First-principles data

| formula | space group | functional | result |
|---|---|---|---|
| Sc-Au-Al compound Sc<sub>2</sub>AuAl | P4/mmm, No. 123 | PET-OMat-S (machine-learned potential) | elastic constant C44 64.58 GPa; Poisson's ratio (Hill average) 0.341; longitudinal speed of sound in a polycrystal 4.338 km/s; transverse speed of sound in a polycrystal 2.132 km/s; elastic Debye temperature 263.7 K |
| titanium zinc silicide (Ti<sub>3</sub>Zn<sub>2</sub>Si) | P4/mmm, No. 123 | SevenNet-0 (machine-learned potential) | elastic constant C44 57.59 GPa; Poisson's ratio (Hill average) 0.322; longitudinal speed of sound in a polycrystal 5.265 km/s; transverse speed of sound in a polycrystal 2.696 km/s; elastic Debye temperature 366.4 K |
| Bi<sub>3</sub>SbSe<sub>3</sub>Te<sub>3</sub> | R3m, No. 160 | PET-MAD-S 1.6+D3(BJ) (machine-learned potential) | elastic constant C44 20.35 GPa; Poisson's ratio (Hill average) 0.274 |
| Ti-Ru-Au compound Ti<sub>3</sub>Ru<sub>2</sub>Au | P4/mmm, No. 123 | PET-OMAD-S (machine-learned potential) | elastic constant C44 69.93 GPa; Poisson's ratio (Hill average) 0.331; longitudinal speed of sound in a polycrystal 5.177 km/s; transverse speed of sound in a polycrystal 2.603 km/s; elastic Debye temperature 352.4 K |
| GdAgO | P4/nmm | MACE-MPA-0 (machine-learned potential) | elastic constant C44 20.92 GPa; Poisson's ratio (Hill average) 0.297; longitudinal speed of sound in a polycrystal 3.704 km/s; transverse speed of sound in a polycrystal 1.990 km/s; elastic Debye temperature 246.3 K |
| Ca<sub>2</sub>AsI | R-3m, No. 166 | PET-OMAD-S (machine-learned potential) | elastic constant C44 17.04 GPa; Poisson's ratio (Hill average) 0.231; longitudinal speed of sound in a polycrystal 3.768 km/s; transverse speed of sound in a polycrystal 2.228 km/s; elastic Debye temperature 237.0 K |
| strontium antimonide (SrSb) | P6<sub>3</sub>/mmc, No. 194 | DFT-PBEsol | elastic constant C44 24.72 GPa; Poisson's ratio (Hill average) 0.280; longitudinal speed of sound in a polycrystal 3.563 km/s; transverse speed of sound in a polycrystal 1.969 km/s; elastic Debye temperature 197.6 K |
| Ir-Cu-Zn compound Ir<sub>2</sub>CuZn | P4mm, No. 99 | MACE-MPA-0 (machine-learned potential) | elastic constant C44 107.3 GPa; Poisson's ratio (Hill average) 0.303; longitudinal speed of sound in a polycrystal 4.674 km/s; transverse speed of sound in a polycrystal 2.485 km/s; elastic Debye temperature 345.5 K |
| magnesium mercury zinc telluride (MgHgZn<sub>2</sub>Te<sub>4</sub>) | I-42m, No. 121 | PET-OMat-S+D3(BJ) (machine-learned potential) | elastic constant C44 23.34 GPa; Poisson's ratio (Hill average) 0.327; longitudinal speed of sound in a polycrystal 3.351 km/s; transverse speed of sound in a polycrystal 1.698 km/s; elastic Debye temperature 180.4 K |
| Fr2NbSeICl4 | I4mm | DFT-PBEsol | elastic constant C44 5.38 GPa; highest zone-centre vibration of the computed cell 341.0 cm⁻¹; energy of mixing from Fr2NbSeCl5 and Fr2NbSeI5 in the I4mm structure 0.501 meV/atom; Poisson's ratio (Hill average) 0.276; longitudinal speed of sound in a polycrystal 1.864 km/s; transverse speed of sound in a polycrystal 1.037 km/s |
| Ca-Sc-Cu-Al compound CaScCu<sub>2</sub>Al<sub>2</sub> | P-3m1, No. 164 | SevenNet-0 (machine-learned potential) | elastic constant C44 18.95 GPa; Poisson's ratio (Hill average) 0.321; longitudinal speed of sound in a polycrystal 4.919 km/s; transverse speed of sound in a polycrystal 2.528 km/s; elastic Debye temperature 315.3 K |
| calcium gold phosphide (Ca<sub>2</sub>AuP) | Fm-3m, No. 225 | DFT-r2SCAN | elastic constant C44 22.96 GPa; Poisson's ratio (Hill average) 0.262; longitudinal speed of sound in a polycrystal 4.292 km/s; transverse speed of sound in a polycrystal 2.437 km/s; elastic Debye temperature 285.0 K |
| Cu-In-Sn compound Cu<sub>2</sub>In<sub>2</sub>Sn | P-3m1, No. 164 | PET-MAD-S 1.6 (machine-learned potential) | elastic constant C44 8.23 GPa; Poisson's ratio (Hill average) 0.405; longitudinal speed of sound in a polycrystal 3.327 km/s; transverse speed of sound in a polycrystal 1.327 km/s; elastic Debye temperature 165.1 K |
| W-Pt-Cu compound WPt<sub>3</sub>Cu<sub>2</sub> | P4/mmm, No. 123 | PET-OMAD-S (machine-learned potential) | elastic constant C44 115.7 GPa; Poisson's ratio (Hill average) 0.325; longitudinal speed of sound in a polycrystal 4.339 km/s; transverse speed of sound in a polycrystal 2.208 km/s; elastic Debye temperature 306.6 K |
| Mg<sub>5</sub>S<sub>2</sub>Se<sub>2</sub>Te | R3m, No. 160 | PET-MAD-S 1.6 (machine-learned potential) | elastic constant C44 16.36 GPa; Poisson's ratio (Hill average) 0.330; longitudinal speed of sound in a polycrystal 4.925 km/s; transverse speed of sound in a polycrystal 2.483 km/s; elastic Debye temperature 279.3 K |
| magnesium palladium arsenide (MgPd<sub>2</sub>As) | Fm-3m, No. 225 | DFT-PBEsol | elastic constant C44 48.40 GPa; Poisson's ratio (Hill average) 0.396; longitudinal speed of sound in a polycrystal 4.457 km/s; transverse speed of sound in a polycrystal 1.847 km/s; elastic Debye temperature 250.1 K |
| barium strontium fluoride (BaSrF<sub>2</sub>) | R-3m, No. 166 | DFT-PBEsol | elastic constant C44 16.68 GPa; Poisson's ratio (Hill average) 0.312; longitudinal speed of sound in a polycrystal 3.855 km/s; transverse speed of sound in a polycrystal 2.015 km/s; elastic Debye temperature 221.8 K |
| calcium zinc oxide (Ca<sub>2</sub>ZnO<sub>3</sub>) | P-3m1, No. 164 | rigid-ion Morse (force field) | elastic constant C44 82.34 GPa; Poisson's ratio (Hill average) 0.318; longitudinal speed of sound in a polycrystal 6.777 km/s; transverse speed of sound in a polycrystal 3.502 km/s; elastic Debye temperature 509.1 K |
| NaCa<sub>2</sub>AsO | P4/mmm, No. 123 | PET-OMAD-S+D3(BJ) (machine-learned potential) | elastic constant C44 44.19 GPa; Poisson's ratio (Hill average) 0.184; longitudinal speed of sound in a polycrystal 6.231 km/s; transverse speed of sound in a polycrystal 3.877 km/s; elastic Debye temperature 483.5 K |
| Be4CdZn3Te8 | P3m1 | PET-MAD-S 1.6 (machine-learned potential) | elastic constant C44 23.33 GPa; Poisson's ratio (Hill average) 0.265; longitudinal speed of sound in a polycrystal 3.980 km/s; transverse speed of sound in a polycrystal 2.250 km/s; elastic Debye temperature 250.3 K |
| lanthanum palladium antimonide (LaPd<sub>2</sub>Sb) | R-3m, No. 166 | PET-OMAD-S (machine-learned potential) | elastic constant C44 19.88 GPa; Poisson's ratio (Hill average) 0.359; longitudinal speed of sound in a polycrystal 3.730 km/s; transverse speed of sound in a polycrystal 1.748 km/s; elastic Debye temperature 209.6 K |
| strontium calcium iodide (Sr<sub>2</sub>CaI<sub>6</sub>) | P-62m, No. 189 | DFT-PBEsol | elastic constant C44 18.05 GPa; highest zone-centre vibration of the computed cell 150.1 cm⁻¹; Poisson's ratio (Hill average) 0.332; longitudinal speed of sound in a polycrystal 2.938 km/s; transverse speed of sound in a polycrystal 1.474 km/s; elastic Debye temperature 150.7 K |
| K<sub>2</sub>Ag<sub>2</sub>SeTe | P-6m2, No. 187 | DFT-PBEsol | elastic constant C44 12.32 GPa; Poisson's ratio (Hill average) 0.271; longitudinal speed of sound in a polycrystal 3.236 km/s; transverse speed of sound in a polycrystal 1.815 km/s; elastic Debye temperature 196.1 K |
| tin germanide (SnGe<sub>4</sub>) | R3m, No. 160 | PET-OMat-S (machine-learned potential) | elastic constant C44 29.72 GPa; Poisson's ratio (Hill average) 0.231; Vickers hardness (empirical estimate) 4.970 GPa; longitudinal speed of sound in a polycrystal 4.279 km/s; transverse speed of sound in a polycrystal 2.530 km/s; elastic Debye temperature 280.1 K |